- the reaction Si(CH3)3(N(C(CH3)(NCH3))(CH3))* → Si(CH3)2(N(C(CH3)(NCH3))(CH3))* + CH3* on Ir(111): rev-vdW-DF2 breaking Si-C bond distance at the TS 2.07 Å, absolute value of the transition-state imaginary frequency, frozen slab 194 cm-1, net Bader charge of the adsorbate at the transition state -0.07 e, zero-point energy correction to the forward activation energy -0.06 eV
- SiCl<sub>2</sub>(CH<sub>3</sub>)<sub>2</sub>* → SiCl<sub>2</sub>CH<sub>3</sub>* + CH<sub>3</sub>* on W(110): rev-vdW-DF2 (remark: a lower path, on which other bonds change too, may exist) breaking Si-C bond distance at the TS 2.10 Å, absolute value of the transition-state imaginary frequency, frozen slab 220 cm-1, net Bader charge of the adsorbate at the transition state -0.75 e, zero-point energy correction to the forward activation energy -0.12 eV
- the reaction cyclo[CH(SiCl)CHCHCHCH]* → (Cp)* + SiCl* on Si-terminated hexagonal MoSi2(10-11): rev-vdW-DF2 breaking Si-C bond distance at the TS 2.89 Å, absolute value of the transition-state imaginary frequency, frozen slab 33 cm-1, net Bader charge of the adsorbate at the transition state -0.97 e, zero-point energy correction to the forward activation energy -0.04 eV
- SiF<sub>2</sub>(CH<sub>3</sub>)<sub>2</sub>* → SiF<sub>2</sub>CH<sub>3</sub>* + CH<sub>3</sub>* on Mo(110): rev-vdW-DF2 (remark: DFT didn't follow the whole path) breaking Si-C bond distance at the TS 1.97 Å, absolute value of the transition-state imaginary frequency, frozen slab 66 cm-1, net Bader charge of the adsorbate at the transition state -0.63 e, zero-point energy correction to the forward activation energy -0.07 eV
- surface step cyclo[CH(SiH<sub>3</sub>)CHCHCHCH]* → (Cp)* + SiH<sub>3</sub>* on the Si-terminated C54-TiSi<sub>2</sub>(111) surface: rev-vdW-DF2 breaking Si-C bond distance at the TS 2.44 Å, absolute value of the transition-state imaginary frequency, frozen slab 126 cm-1, net Bader charge of the adsorbate at the transition state -0.35 e, zero-point energy correction to the forward activation energy -0.01 eV
- reaction Si(CH3)2(N(C(CH3)(NCH(CH3)2))(CH(CH3)2))* → Si(CH3)(N(C(CH3)(NCH(CH3)2))(CH(CH3)2))* + CH3* on Cu(111): rev-vdW-DF2 (remark: a lower path, on which other bonds change too, may exist; the barrier may be too low, as DFT didn't follow the whole path) breaking Si-C bond distance at the TS 2.79 Å, absolute value of the transition-state imaginary frequency, frozen slab 119 cm-1, net Bader charge of the adsorbate at the transition state -0.05 e, zero-point energy correction to the forward activation energy -0.11 eV
- dissociation of adsorbed cyclo[CH(SiCl)CHCHCHCH] into adsorbed Cp and adsorbed SiCl on Ru/Si-terminated CsCl-type RuSi(110): rev-vdW-DF2 breaking Si-C bond distance at the TS 2.56 Å, absolute value of the transition-state imaginary frequency, frozen slab 49 cm-1, net Bader charge of the adsorbate at the transition state -0.27 e, zero-point energy correction to the forward activation energy -0.02 eV
- the reaction cyclo[CH(Si)CHCHCHCH]* → (Cp)* + Si* on Ni-terminated δ-Ni2Si(100) (axes b < a < c): rev-vdW-DF2 breaking Si-C bond distance at the TS 2.94 Å, absolute value of the transition-state imaginary frequency, frozen slab 39 cm-1, net Bader charge of the adsorbate at the transition state -0.02 e, zero-point energy correction to the forward activation energy -0.04 eV
- cyclo[CH(SiI<sub>3</sub>)CHCHCHCH]* → Cp(ads) + SiI<sub>3</sub>* on the Si-terminated (10-12) surface of NbSi<sub>2</sub>: rev-vdW-DF2 breaking Si-C bond distance at the TS 2.29 Å, absolute value of the transition-state imaginary frequency, frozen slab 125 cm-1, net Bader charge of the adsorbate at the transition state -0.89 e, zero-point energy correction to the forward activation energy -0.05 eV
- cleavage of cyclo[CH(SiH<sub>2</sub>)CHCHCHCH]* to give C5H5* and SiH<sub>2</sub>* over Si-terminated PtSi(011) (unit cell with b < a < c): rev-vdW-DF2 (remark: a much lower path may exist) breaking Si-C bond distance at the TS 2.32 Å, absolute value of the transition-state imaginary frequency, frozen slab 143 cm-1, net Bader charge of the adsorbate at the transition state -0.07 e, zero-point energy correction to the forward activation energy -0.04 eV
- reaction Si(CH3)(N(C(CH3)(NCH3))(CH3))* → SiN(C(CH3)(NCH3))(CH3)* + CH3* on Co(0001): rev-vdW-DF2 breaking Si-C bond distance at the TS 2.29 Å, absolute value of the transition-state imaginary frequency, frozen slab 181 cm-1, net Bader charge of the adsorbate at the transition state 0.09 e, zero-point energy correction to the forward activation energy -0.05 eV
- the reaction cyclo[CH(SiH2)CHCHCHCH]* → (Cp)* + SiH2* on Si-terminated Mo3Si(110): rev-vdW-DF2 breaking Si-C bond distance at the TS 2.27 Å, absolute value of the transition-state imaginary frequency, frozen slab 117 cm-1, net Bader charge of the adsorbate at the transition state -0.56 e, zero-point energy correction to the forward activation energy -0.03 eV
- reaction cyclo[CH(Si)CHCHCHCH]* → (Cp)* + Si* on Co/Si-terminated CoSi(100): rev-vdW-DF2 breaking Si-C bond distance at the TS 2.46 Å, absolute value of the transition-state imaginary frequency, frozen slab 54 cm-1, net Bader charge of the adsorbate at the transition state -0.39 e, zero-point energy correction to the forward activation energy -0.03 eV
- the reaction Si(CH3)2(CHCH2)* → Si(CH3)(CHCH2)* + CH3* on Al-terminated θ-CuAl2(001): rev-vdW-DF2 breaking Si-C bond distance at the TS 2.65 Å, absolute value of the transition-state imaginary frequency, frozen slab 141 cm-1, net Bader charge of the adsorbate at the transition state -2.23 e, zero-point energy correction to the forward activation energy -0.06 eV
- the reaction cyclo[CH(SiH3)CHCHCHCH]* → (Cp)* + SiH3* on Sc/Si-terminated ScSi(010) (axes c < a < b): rev-vdW-DF2 breaking Si-C bond distance at the TS 2.48 Å, absolute value of the transition-state imaginary frequency, frozen slab 163 cm-1, net Bader charge of the adsorbate at the transition state -1.23 e, zero-point energy correction to the forward activation energy -0.02 eV